DFT results

According to r2SCAN meta-GGA, RuMnAs [P-62m] has a modulus of rigidity (G) of 74.3 GPa, a Young's modulus of 195 GPa, a transverse contraction ratio of 0.31, a volumetric mass density of 8.66 g/cm³, a bulk modulus B of 171 GPa and a universal anisotropy factor A<sub>U</sub> of 0.02. According to r2SCAN shifted to the HSE06 gap, PuSr<sub>3</sub>O<sub>6</sub> [R-3] has a long-wavelength index of refraction of 1.90, an optical permittivity ε<sub>opt</sub> of 3.61, a refractive index n (λ = 589 nm) of 1.95, a static electronic birefringence of 0.036, a birefringence at 589 nm of 0.044 and an Abbe number of 23.